Simulation summary

Calculations on AlSi23C23N (space group Cm) with DFT-r2SCAN yield a net spin moment of 0.00 Bohr magnetons per atom.